{"formula": "IrO2", "sg": "P42/mnm", "case": "dissolved W, rich limits set by the pure elements or spontaneous vacancies, ignoring other compounds", "xc": "PBEsol on r2SCAN geometries", "remark": "the same calculation in r2SCAN missed its lab check; this route is in doubt", "Ir-rich equilibrium activation enthalpy of diffusion via V_Ir, with its most stable site as the zero of energy [eV]": 6.51, "equilibrium activation energy Q for diffusion via Ir vacancies in the O-rich limit, measured from its lowest-energy site [eV]": 3.86}